crystal  space group  case  functional  result
BaBF5  Pmn2_1, #31  (001) biaxial strain, ε = +0.5%  DFT-r2SCAN  volume 13.6 Å³/atom
HfMnCoRh  F-43m, #216  -  rMS-RPBEl  net magnetic moment 1.29 μB/atom